First-principles data

formula & space group & theory & remark & result \\
\hline
LiYbPb & P-6m2 & r2SCAN meta-GGA & - & states at the Fermi level 1.24 per eV per atom \\
LaCuZn$_2$Ga & Imm2 & r2SCAN meta-GGA & metallic, and in good metals electrons carry most of the heat & bulk over shear modulus 2.47; longitudinal sound speed 4.23 km/s; transverse sound speed 2.17 km/s; mean sound speed 2.43 km/s; Debye temperature 272 K; minimum lattice thermal conductivity 0.67 W/(m K) \\
Sc$_3$CoRh$_2$ & P-3m1 & r2SCAN meta-GGA & - & plasma frequency 3.71 eV; rms Fermi velocity 5.62 ×10⁵ m/s; resistivity times mean free path 20.9 ×10⁻¹⁶ Ω m²; lowest plasma frequency 3.53 eV; highest plasma frequency 3.80 eV; resistivity times mean free path along best axis 20.2 ×10⁻¹⁶ Ω m² \\
Hg$_3$SnTe$_2$F$_6$ & C2/m & r2SCAN+rVV10 & - & volume 20.1 Å³ per atom \\
TaVWMo & F-43m & r2SCAN meta-GGA & - & formation energy -0.07 eV per atom \\
K$_2$CaV$_2$O$_7$ & P-1 & r2SCAN with spin–orbit coupling & - & valence spin splitting 0.00 meV; valence spin splitting coefficient α 0.00 eV Å; conduction spin splitting 0.00 meV; conduction spin splitting coefficient α 0.00 eV Å \\
TaNbVRu & F-43m & r2SCAN meta-GGA & - & electrons per atom (filled shells, Ru 4d) 7.2; band centre from the Fermi level (filled shells, Ru 4d) -3.23 eV \\
MgRuRhSi & F-43m & r2SCAN meta-GGA & - & unscreened plasma energy of free electrons 6.26 eV; lowest plasmon 19.38 eV; sunlight absorbed by an opaque piece 44 %; daylight through a 10 nm film 32 %; mean interband ε2 from 800 to 2500 nm 9.6 \\
Cr$_4$GeSe$_8$ & F-43m & r2SCAN meta-GGA & - & elastic constant (C11) 82.7 GPa; elastic constant (C12) 39.2 GPa; elastic constant (C44) 32.0 GPa \\
Sc$_3$Ru$_3$AlGe$_2$ & P-62m & r2SCAN meta-GGA & - & colour CIELAB (L*) 76; colour CIELAB (a*) 3; colour CIELAB (b*) 2; colour CIELAB (C*) 3 \\
TaAlSi & Fdd2 & r2SCAN meta-GGA & - & mean Bader basin volume (Ta) 17.6 Å³; mean Bader basin volume (Al) 9.2 Å³; mean Bader basin volume (Si) 19.2 Å³ \\
Sc$_5$Ga$_4$Al & P4/mmm & r2SCAN meta-GGA & - & interband ε2 (0.5 eV) 18; interband ε2 (0.75 eV) 17; interband ε2 (1 eV) 23; interband ε2 (1.25 eV) 38; interband ε2 (1.5 eV) 39; interband ε2 (2 eV) 27 \\